First-principles data

Crystal  Functional  Remark  Height of the cobalt atom over the uppermost atoms of the pristine surface [angstrom]  Deviation of the cobalt atom from the regular lattice position [angstrom]  Minimum Co–Cu interatomic distance [angstrom]  Bader net atomic charge Q(Co) [e]  Maximum host-atom displacement [angstrom]
Co_Cu in Cu(100) (site depth 3.6 Å)  rev-vdW-DF2  a lower magnetic state may have been missed  -3.58  0.03  2.52  -0.01  0.02